Calculated properties

Cd<sub>3</sub>HgSTe<sub>3</sub> in P3m1, -1.5% uniaxial strain along [11-20] / SOGGA11 / lowest optical-branch frequency at the BZ center (negative for an imaginary mode) 21.84 cm-1
Nb2VMn3 in P4/mmm / WC+SOC / calculated E<sub>g</sub> 0.00 eV
β-Al<sub>2</sub>TiO<sub>5</sub> / DD-r²SCANH / calculated min. direct gap 6.182 eV
LaK2RbBr6 in R3, +1% biaxial (0001) strain at constant perpendicular cell length / GGA-PBEsol (remark: without LO-TO splitting) / highest-frequency Γ mode without LO–TO splitting 159 cm-1
strontium silver selenide (SrAg<sub>2</sub>Se<sub>2</sub>) in R-3m / HSE / D<sub>calc</sub> 6.243 g/cm^3 / mean nearest-neighbor separation 2.773 Å / a-axis length 4.366 Å / c-axis length 22.30 Å / minimum nearest-neighbour distance for Ag 2.689 Å
SnSiGe2 in P3m1, at 4.5 GPa / GGA-PBEsol / near-Fermi-level density of states (DOS, window half-width ≈ 0.2 eV) 0.120 states/eV per atom
cesium gold aluminum hydride (Cs<sub>2</sub>AuAlH<sub>6</sub>) in Cm, on the lattice of Cs2AuGaH6 / HSE (remark: doubtful: it relaxed to a cell whose proportions differ from the given one's by over 8%) / calculated E<sub>g</sub> 4.87 eV
KNaTl2I4 in P2/m, -3% uniaxial strain along [100] / revM11 / calculated E<sub>g</sub> 7.71 eV
platinum palladium selenide (PtPdSe<sub>4</sub>) in C2/m, -0.75% biaxial strain in the (100) plane / rVV10 / near-Fermi-level density of states (DOS, window half-width ≈ 0.2 eV) 0.372 states/eV per atom / E<sub>strained</sub> − E<sub>unstrained</sub> 1.111 meV atom⁻¹ / average of the two in-plane principal stresses (tension taken as positive) -1.094 GPa
Li<sub>2</sub>CrOF<sub>5</sub> in Cm, on the lattice of Li2MoOF5 / MVS / max. atomic spin moment m<sub>s</sub> 1.244 Bohr magnetons
HgBe<sub>2</sub>ZnS<sub>2</sub>Se<sub>2</sub> in Cmm2 / r²SCAN / CBM effective mass 0.19 m0
potassium calcium bismuth arsenide (K<sub>2</sub>Ca<sub>2</sub>BiAs) in P4mm, +1.5% biaxial strain in the (001) plane, other dimensions held / SevenNet-0 (machine-learned potential) / E<sub>strained</sub> − E<sub>unstrained</sub> 2.141 meV atom⁻¹ / average of the two in-plane principal stresses (tension taken as positive) 0.598 GPa
TaNi<sub>6</sub>Ga intermetallic in P4/mmm / HISS / near-Fermi-level density of states (DOS, window half-width ≈ 0.2 eV) 0.127 states/eV per atom
Al<sub>5</sub>As<sub>2</sub>Sb<sub>3</sub> in I-4m2 / GGA-PBEsol (remark: without LO-TO splitting) / highest-frequency Γ mode without LO–TO splitting 352 cm-1
scandium indium bismuth oxide (ScInBiO<sub>2</sub>) in I4mm / HSE / near-Fermi-level density of states (DOS, window half-width ≈ 0.4 eV) 0.165 states/eV per atom
PdTe<sub>3</sub>Se<sub>2</sub> in P2/m / HSE / ΔH<sub>f</sub> -0.16 eV atom⁻¹